MACE-MPA-0 (machine-learned potential) gives RbAg2AuS2 in C2/c, no. 15 an arithmetic mean of the Voigt and Reuss shear moduli of 4.47 GPa, a Young's modulus (Voigt–Reuss–Hill average) of 11.81 GPa, a maximum zone-centre phonon frequency ω_max of the modelled cell of 358.0 cm-1, an E_rel (reference: C2/m ordering, 67% unlike pairs) of -0.552 meV per atom, a Poisson's ratio from the Hill-averaged bulk and shear moduli of 0.321 and a longitudinal wave velocity of the polycrystalline aggregate of 1.835 km/s.